Simulation summary

Task: estimate the harmonic transition-state theory on rev-vdW-DF2 result for the reaction Ru(acac)2(CO)2* → Ru(CH3C(O)CHC(CH2)O)(acac)(CO)2* + H* on Ru(0001) precovered with 1.3 acac per nm² (1.59 nm² cell, acac: acetylacetonate) (remark: this method missed its lab check on clean surfaces' barriers; the barrier may be too high, as the path starts above the reactants' lowest state; may be too fast, as any rise to the separated fragments isn't counted).
Answer: log10 of the forward rate constant in s⁻¹ (200 °C) 8.0, log10 of the forward rate constant in s⁻¹ (300 °C) 8.9 and log10 of the forward rate constant in s⁻¹ (400 °C) 9.6

Q: What does harmonic transition-state theory on rev-vdW-DF2 give for the reaction RuCl2(CO)2* → RuCl2(CO)* + CO* on Al-terminated RuAl(100) (remark: this method missed its lab check on barriers)?
A: The log10 of the forward rate constant in s⁻¹ (200 °C) is -0.4, the log10 of the forward rate constant in s⁻¹ (300 °C) is 2.2, the log10 of the forward rate constant in s⁻¹ (400 °C) is 4.0 and the log10 of the backward rate constant in s⁻¹ (300 °C, per site at unit coverages) is 8.1.

Q: What does harmonic transition-state theory on optB88-vdW//rev-vdW-DF2 give for CH3OH* dissociation to CH3* + OH* on β-Mo2N(001) (Mo/N termination) (remark: the same calculation in rev-vdW-DF2 missed its lab check on barriers)?
A: The log10 of the forward rate constant in s⁻¹ (200 °C) is 0.7, the log10 of the forward rate constant in s⁻¹ (300 °C) is 2.9, the log10 of the forward rate constant in s⁻¹ (400 °C) is 4.4, the log10 of the backward rate constant in s⁻¹ (300 °C, per site at unit coverages) is -6.4 and the log10 of the reaction probability per collision from the gas (300 °C) is -4.8.

Task: estimate the harmonic transition-state theory on RPBE//rev-vdW-DF2 result for the surface reaction CH3CH_ads → CH3_ads + CH_ads on C54 TiSi2(111), Si termination.
Answer: log10 of the forward rate constant in s⁻¹ (200 °C) -4.6, log10 of the forward rate constant in s⁻¹ (300 °C) -1.4, log10 of the forward rate constant in s⁻¹ (400 °C) 0.8 and log10 of the backward rate constant in s⁻¹ (300 °C, per site at unit coverages) -2.6

Task: estimate the harmonic transition-state theory on RPBE//rev-vdW-DF2 result for the reaction CN* → C* + N* on Si-terminated PtSi(011) (axes b < a < c) (remark: the surface itself rearranges; a much lower path may exist).
Answer: log10 of the forward rate constant in s⁻¹ (200 °C) -30.7, log10 of the forward rate constant in s⁻¹ (300 °C) -23.4, log10 of the forward rate constant in s⁻¹ (400 °C) -18.2 and log10 of the backward rate constant in s⁻¹ (300 °C, per site at unit coverages) 2.8

Task: estimate the harmonic transition-state theory on rev-vdW-DF2 result for *MoCl5 + *SiCl3 → *MoCl4 + *SiCl4 on Si-terminated Mo3Si(110) (remark: this method missed its lab check on barriers).
Answer: log10 of the forward rate constant in s⁻¹ (200 °C, per site at unit coverages) 5.2, log10 of the forward rate constant in s⁻¹ (300 °C, per site at unit coverages) 6.8 and log10 of the forward rate constant in s⁻¹ (400 °C, per site at unit coverages) 7.8

Q: What does harmonic transition-state theory on r²SCAN+rVV10//rev-vdW-DF2 give for the reaction AlHF2* → AlF2* + H* on Mo(110) (remark: the same calculation in rev-vdW-DF2 missed its lab check on barriers; a bond is so stretched that an adsorbate may be little more than its pieces)?
A: The log10 of the forward rate constant in s⁻¹ (200 °C) is 13.0, the log10 of the forward rate constant in s⁻¹ (300 °C) is 13.0 and the log10 of the forward rate constant in s⁻¹ (400 °C) is 13.0.

Q: What does harmonic transition-state theory on r²SCAN+rVV10//rev-vdW-DF2 give for the reaction SiF2N(CH3)2* → N(CH3)2* + SiF2* on Si-terminated TaSi2(10-12) (remark: the same calculation in rev-vdW-DF2 missed its lab check on barriers)?
A: The log10 of the forward rate constant in s⁻¹ (200 °C) is 4.5, the log10 of the forward rate constant in s⁻¹ (300 °C) is 6.1, the log10 of the forward rate constant in s⁻¹ (400 °C) is 7.2 and the log10 of the backward rate constant in s⁻¹ (300 °C, per site at unit coverages) is 10.5.

Task: estimate the harmonic transition-state theory on optB88-vdW//rev-vdW-DF2 result for the elementary step CH2CCCH* + * → CH2CC* + CH* on Rh(211) (remark: the same calculation in rev-vdW-DF2 missed its lab check on barriers).
Answer: log10 of the forward rate constant in s⁻¹ (200 °C) 0.5, log10 of the forward rate constant in s⁻¹ (300 °C) 2.7, log10 of the forward rate constant in s⁻¹ (400 °C) 4.3 and log10 of the backward rate constant in s⁻¹ (300 °C, per site at unit coverages) -2.0

Task: estimate the harmonic transition-state theory on rev-vdW-DF2 result for the surface reaction NbCl5* + Si* → NbCl4* + SiCl* on the Si-terminated NbSi2(10-12) surface (remark: this method missed its lab check on barriers; the saddle has no imaginary mode on a rigid slab).
Answer: log10 of the forward rate constant in s⁻¹ (200 °C, per site at unit coverages) 0.7, log10 of the forward rate constant in s⁻¹ (300 °C, per site at unit coverages) 2.7, log10 of the forward rate constant in s⁻¹ (400 °C, per site at unit coverages) 4.1 and log10 of the backward rate constant in s⁻¹ (300 °C, per site at unit coverages) -3.1

Q: What does harmonic transition-state theory on optB88-vdW//rev-vdW-DF2 give for the surface dissociation step CH3C(CH2)CH2* + * → CH3C(CH)CH2* + H* on Al/Rh-terminated RhAl(110) (remark: the same calculation in rev-vdW-DF2 missed its lab check on barriers)?
A: The log10 of the forward rate constant in s⁻¹ (200 °C) is 4.5, the log10 of the forward rate constant in s⁻¹ (300 °C) is 6.0, the log10 of the forward rate constant in s⁻¹ (400 °C) is 7.1 and the log10 of the backward rate constant in s⁻¹ (300 °C, per site at unit coverages) is 8.3.

Task: estimate the harmonic transition-state theory on RPBE//rev-vdW-DF2 result for hydrogen loss from adsorbed CH3 (CH3* → CH2* + H*) on the Ni/Si-terminated NiSi(010) slab with bulk axes b < a < c.
Answer: log10 of the forward rate constant in s⁻¹ (200 °C) -2.6, log10 of the forward rate constant in s⁻¹ (300 °C) 0.0, log10 of the forward rate constant in s⁻¹ (400 °C) 1.9 and log10 of the backward rate constant in s⁻¹ (300 °C, per site at unit coverages) 0.5

Task: estimate the harmonic transition-state theory on optB88-vdW//rev-vdW-DF2 result for the reaction chain-C6* → CCCCC* + C* on Si-terminated MnP-type RhSi(011) (axes b < a < c) (chain-C6: a chain of bare carbon atoms) (remark: the same calculation in rev-vdW-DF2 missed its lab check on barriers).
Answer: log10 of the forward rate constant in s⁻¹ (200 °C) -8.8, log10 of the forward rate constant in s⁻¹ (300 °C) -5.0, log10 of the forward rate constant in s⁻¹ (400 °C) -2.3 and log10 of the backward rate constant in s⁻¹ (300 °C, per site at unit coverages) 4.1

Q: What does harmonic transition-state theory on RPBE//rev-vdW-DF2 give for the reaction Al(iPr-amd)(C2H5)2* → Al(iPr-amd)(C2H5)* + C2H5* on Al-terminated θ-CuAl2(001) (iPr-amd: N,N'-diisopropylacetamidinate) (remark: the reactant is unbound in this method, so this means little)?
A: The log10 of the forward rate constant in s⁻¹ (200 °C) is 4.2, the log10 of the forward rate constant in s⁻¹ (300 °C) is 5.7 and the log10 of the forward rate constant in s⁻¹ (400 °C) is 6.7.

Task: estimate the harmonic transition-state theory on rev-vdW-DF2 result for SiCl2(a) → SiCl(a) + Cl(a) on the W(110) facet (remark: this method missed its lab check on barriers; further bonds break past the saddle).
Answer: log10 of the forward rate constant in s⁻¹ (200 °C) 12.4, log10 of the forward rate constant in s⁻¹ (300 °C) 12.5, log10 of the forward rate constant in s⁻¹ (400 °C) 12.6, log10 of the backward rate constant in s⁻¹ (300 °C, per site at unit coverages) 1.4 and log10 of the reaction probability per collision from the gas (300 °C) 0.0

Task: estimate the harmonic transition-state theory on r²SCAN+rVV10//rev-vdW-DF2 result for the reaction Al(CH3CH(CH3)O)(C2H5)* → Al(CH3CH(CH3)O)* + C2H5* on Al-terminated γ-TiAl(110) (remark: the same calculation in rev-vdW-DF2 missed its lab check on barriers; the slab's lower magnetic state isn't used).
Answer: log10 of the forward rate constant in s⁻¹ (200 °C) 3.6, log10 of the forward rate constant in s⁻¹ (300 °C) 5.3, log10 of the forward rate constant in s⁻¹ (400 °C) 6.4 and log10 of the backward rate constant in s⁻¹ (300 °C, per site at unit coverages) 12.1